Computed values

RPA@PBEsol//r2SCAN+rVV10 gives acetic acid adsorbed on amorphous SiO2 with 4.1 OH per nm² (coverage 0.69 × 10¹⁴ cm⁻², molecular state) (remark: the same calculation in CCSD(T)-corrected RPA+rSE missed its lab check; one small patch, and a learned potential made the glass; the surface is metastable, as it has a lower form) an adsorption energy, negative when adsorption is favourable of -0.88 eV.